DFT results

[PET-MAD-S 1.6 (machine-learned potential)] Ni3Sn (P63/mmc), Cd substituting for Sn, 1 in 6: ΔE_sub = 1.11 eV
[PET-OMat-S (machine-learned potential)] GeSi7 (R3m), Al substituting for Ge, 1 in 4: ΔE_sub = 0.66 eV
[LDA] Mo3S4SeTe (Cm), Br substituting for S (site 1 of 4), 1 in 20 (remark: doubtful: it includes the strain energy of another functional's geometry): ΔE_sub = 1.42 eV
[PET-MAD-S 1.6 (machine-learned potential)] TaP (I41md), Nb substituting for Ta, 1 in 18: ΔE_sub = -0.21 eV
[PET-MAD-S 1.6 (machine-learned potential)] C14 Al2Hf, scandium-on-hafnium substitution (Sc_Hf), 1 of 12 replaced: ΔE_sub = 0.10 eV
[RPBE] NbSF2 (P4/mmm), Sc substituting for Nb, 1 in 8 (remark: doubtful: it includes the strain energy of another functional's geometry): ΔE_sub = -3.63 eV
[rVV10] AsSbSe3 (Pnma), Sn substituting for Sb, 1 in 8: ΔE_sub = 0.06 eV
[optB86b-vdW] molybdenite (MoS2) (P6_3/mmc), tungsten-on-molybdenum substitution (W_Mo), (0001)-oriented, in-plane biaxial strain of +0.75%, 1 of 8 sites doped (remark: doubtful: it includes the strain energy of another functional's geometry): ΔE_sub = 0.22 eV